Computed values

* Au₃Ag₂Cu₂Al₂ in No. 156: PBEsol E_f -0.2 eV atom⁻¹
* HgBiO₂ in No. 11: MACE-MPA-0 (machine-learned potential) (remark: doubtful: it includes the strain energy of another functional's geometry) E_f -0.9 eV atom⁻¹